Calculated properties

compound  system  functional  remark  result
non-crystalline SiO2 with 4.1 surface OH groups per square nanometer  reaction O-H* + MoO2Cl2 → O-MoO2Cl* + HCl at a full inhibitor layer of ethanol (bound by EtOH + OH* → C2H5O* + H2O; 3.4 per nm²), less one molecule per cell,, 1.45 nm² cell  ωB97M-V//r²SCAN+rVV10  not checked against measurements; one patch of a glass that a learned potential made; the slab has a lower form  transition-state energy (relative to the separated reactants) 0.01 eV; activation barrier (from the adsorbed state) 0.72 eV; reaction energy (from the separated reactants to the adsorbed products) -0.57 eV; reaction energy (from the separated reactants to the separated products) -0.17 eV
non-crystalline Al2O3 with 7.2 surface OH groups per square nanometer  reaction [C6H6N]* + Mo(PhEt)2 → [C6H6N]Mo(PhEt)* + PhEt (Mo(PhEt)2 = bis(ethylbenzene)molybdenum) at a full inhibitor layer of aniline (bound by aniline + OH* → C6H6N* + H2O; 4.5 per nm²), 1.11 nm² cell  HSE06-D3(BJ)//r²SCAN+rVV10  not checked against measurements; from a constrained structure, not a true saddle; one patch of a glass that a learned potential made; the slab has a lower form  transition-state energy (relative to the separated reactants) 3.71 eV
bare tungsten(110)  reaction HfCp(NMe2)3 → C11H22HfN3* + H* (by C-H scission; HfCp(NMe2)3 = (cyclopentadienyl)tris(dimethylamido)hafnium) at a full inhibitor layer of benzaldehyde (bound by benzaldehyde → C7H5O* + ½ H2; 2.0 per nm²), less one molecule per cell,, 1.48 nm² cell  rev-vdW-DF2//r²SCAN+rVV10  not checked against measurements; an unconfirmed saddle  transition-state energy (relative to the separated reactants) -1.55 eV; activation barrier (from the adsorbed state) 0.47 eV; shift of the transition-state energy by the inhibitor (inhibited less uninhibited surface, each at its best site) 1.12 eV
bare Ru(0001)  reaction RuO4 → RuO3* + O* at a full inhibitor layer of pyridine (bound by pyridine → pyridine*; 2.5 per nm²), 1.57 nm² cell  r²SCAN+rVV10  not checked against measurements; an unconfirmed saddle; other bonds change too  transition-state energy (relative to the separated reactants) -3.39 eV; shift of the transition-state energy by the inhibitor (inhibited less uninhibited surface, each at its best site) 1.87 eV
amorphous Si3N4 with 4.3 NH2 and 4.3 NH per nm²  reaction [C2H3O2]* + Hf(NMe2)4 → NMe2* + [C2H3O2]Hf(NMe2)3 (Hf(NMe2)4 = tetrakis(dimethylamido)hafnium) at a full inhibitor layer of acetic acid (bound by AcOH + NH2* → C2H3O2* + NH3; 4.3 per nm²), less one molecule per cell,, 1.16 nm² cell  ωB97M-V//r²SCAN+rVV10  not checked against measurements; from a constrained structure, not a true saddle; its edge-sharing tetrahedra may be unusually reactive; one patch of a glass that a learned potential made; the slab has a lower form  transition-state energy (relative to the separated reactants) 0.00 eV; activation barrier (from the adsorbed state) 1.24 eV
amorphous HfO2 with 6.7 OH per nm²  reaction O-[C4H12NSi]* + MoCl5 → O-MoCl4* + [C4H12NSi]Cl at a full inhibitor layer of bis(dimethylamino)dimethylsilane (bound by SiMe2(NMe2)2 + H* → SiC4H12N* + C2H7N; 1.7 per nm²), 1.19 nm² cell  HSE06-D3(BJ)//r²SCAN+rVV10  not checked against measurements; an unconfirmed saddle; one patch of a glass that a learned potential made; other bonds change too  transition-state energy (relative to the separated reactants) -0.43 eV